DFT results

| Compound | Case | Method | Remark | Result |
|---|---|---|---|---|
| diffusion of P along the Ir(111)–α-quartz SiO2(0001) coincidence boundary, SiO2 being O-terminated | matched at 13:4 surface cells, rotated by 13.9°, SiO2 strained by -0.4% and -0.4% | r²SCAN | this method missed its lab check; an idealized interface | relative energy of substitutional P, referenced to the most stable P state there 1.45 eV |
| P diffusion along the Σ11 (113)[1-10] symmetric tilt grain boundary in fcc Cu | - | r²SCAN | this method missed its lab check | relative energy of substitutional P, referenced to the most stable P state there 0.00 eV; relative energy of the substitutional P–vacancy pair on Cu sites, referenced to the most stable P state there 0.76 eV; energy difference between the P interstitial or interstitialcy and the most stable state of P there 0.67 eV |